Calculated properties

Compound & Space group & Method & Result & expt. \\
\hline
AgPd3Sr6 & P21/m & r2SCAN & nearest neighbours (Pd–Pd) 2.83 Å; nearest neighbours (Pd–Ag) 2.89 Å; nearest neighbours (Sr–Pd) 3.00 Å & - \\
K2Na2O6Os & C2/m & r2SCAN & cohesive energy with spin-orbit coupling 4.15 eV/atom & - \\
SrTe8Zr4 & C2/m & r2SCAN+rVV10 & mean Bader basin volume (Sr) 20.8 Å³; mean Bader basin volume (Zr) 15.4 Å³; mean Bader basin volume (Te) 44.7 Å³ & - \\
delta-germanium disulphide & - & r2SCAN+rVV10 shifted to the HSE06 gap & refractive index at long wavelengths 2.32; electronic permittivity 5.36; refractive index at 589 nm 2.42; birefringence at long wavelengths 0.028; birefringence at 589 nm 0.030; Abbe number 17 & GeS2 (amorphous): refractive index = 2.1635 (at 532 nm) \\
NbPd2Ti & P4/mmm & r2SCAN & states at the Fermi level 0.87 per eV per atom & - \\
C8H16CuN8Pt & P-1 & r2SCAN+rVV10 & magnetisation 0.036 T & - \\
LiRb2Sb2Ti & Ibam & r2SCAN+rVV10 shifted to the HSE06 gap & calculated onset above band gap 0.00 eV; onset of direct absorption at 10 per μm 2.32 eV; efficiency of an ideal solar cell 0.5 μm thick by direct absorption 30.5 % & - \\
BaCu3O6Sr2 & P4/mmm & r2SCAN & nearest neighbours (Cu–O) 1.76 Å; nearest neighbours (Sr–O) 2.61 Å; nearest neighbours (Ba–O) 2.74 Å & - \\
CaFe4O16P4 & P1 & r2SCAN+U & elastic constant (C44) 15.7 GPa; elastic constant (C55) 19.0 GPa; elastic constant (C66) 5.0 GPa; elastic constant (C14) -3.9 GPa; elastic constant (C15) -0.5 GPa; elastic constant (C16) 4.5 GPa & - \\
MgPdRuSc & P4mm & r2SCAN & wavelength (dip in reflectance) 480 nm; reflectance (dip in reflectance) 42 % & - \\
F8In2Mn3 & C2/m & r2SCAN+U+rVV10 & largest spin moment within a sphere 4.25 μB & - \\
MnTe8Ti4 & R-3m & r2SCAN+rVV10 & site moments (Mn) 4.37 μB & - \\